Computed values

rev-vdW-DF2 predicts that CH3I adsorbed on the W(110) surface has a shortest bond from adsorbate I to surface W of 2.82 Å, a longest C-H bond length within the adsorbate of 1.10 Å and a C-I bond length within the adsorbate of 2.25 Å.